Computed values

crystal	case	method	remark	result
clean Si(001)-(2×1)	reaction Ge2H6(g) → Ge2H5* + H* (dissociative adsorption) at neighbouring atoms of two dimers in one row (bare Si and bare Si), surface supercell of 2.36 nm²	transition-state theory on r2SCAN+rVV10	this method missed its lab check on barriers	log10 of the rate constant of crossing the barrier in s⁻¹ (from the adsorbed state, 1000 °C) 11.2
α-cristobalite SiO2(101) with 4.9 single silanols per nm²	reaction O-Hf(NEtMe)3* + H2O + H2O → O-Hf(NEtMe)2(OH)* + HNEtMe + H2O (co-reactant's ligand exchange; following O-H* + Hf(NEtMe)4 → O-Hf(NEtMe)3* + HNEtMe; the grafted Hf is bonded to one O and one OH of the surface), 1.63 nm² cell	transition-state theory on ωB97M-V//r2SCAN+rVV10	r2SCAN+rVV10 missed its lab check on barriers; the products lie above the transition state	log10 of the rate constant of crossing the barrier in s⁻¹ (from the adsorbed state, 100 °C) 6.0; log10 of the rate constant of crossing the barrier in s⁻¹ (from the adsorbed state, 200 °C) 7.1; log10 of the rate constant of crossing the barrier in s⁻¹ (from the adsorbed state, 300 °C) 7.8; log10 of the rate constant of crossing the barrier in s⁻¹ (from the adsorbed state, 400 °C) 8.3
otherwise H-covered Si(001)-2×1, with its top two layers of Ge	reaction Cl* + H* → HCl(g) (recombinative desorption) at neighbouring atoms of two dimers in one row (Ge-Cl and Ge-H), surface supercell of 2.36 nm²	transition-state theory on HSE06-D3(BJ)//r2SCAN+rVV10	r2SCAN+rVV10 missed its lab check on barriers; the products lie above the transition state; the saddle may be that of another motion	log10 of the rate constant of crossing the barrier in s⁻¹ (400 °C) -0.9; log10 of the rate constant of crossing the barrier in s⁻¹ (600 °C) 2.7; log10 of the rate constant of crossing the barrier in s⁻¹ (800 °C) 4.9; log10 of the rate constant of crossing the barrier in s⁻¹ (1000 °C) 6.4